{"compound": "LiNi2Sn", "space_group": "Fm-3m", "method": "PBEsol + SOC", "plasma energy [eV]": 6.4, "root mean square Fermi speed [×10⁶ m/s]": 0.59, "coupling weighted logarithmic mean phonon energy [meV]": 8.9, "coupling weighted root mean square phonon energy [meV]": 16, "lambda times mean square phonon energy [meV²]": 88, "phonon energy below which half of lambda lies [meV]": 9.7}
{"compound": "Ni3Sn4", "space_group": "R-3m", "method": "DFT-r2SCAN", "plasma energy [eV]": 6.2, "root mean square Fermi speed [×10⁶ m/s]": 0.87, "states of both spins at Fermi level [per eV per atom]": 0.35, "electron phonon coupling lambda": 0.24, "transport electron phonon coupling": 0.23, "phonon energy below which half of the transport coupling lies [meV]": 14}
{"compound": "LaRh2Ga2", "space_group": "P4/nmm", "method": "DFT-r2SCAN", "plasma energy (a) [eV]": 4.3, "plasma energy (c) [eV]": 2.7}
{"compound": "Dy2Pd2In", "space_group": "P4/mbm", "method": "DFT-r2SCAN", "plasma energy (a) [eV]": 3.4, "plasma energy (c) [eV]": 4.4}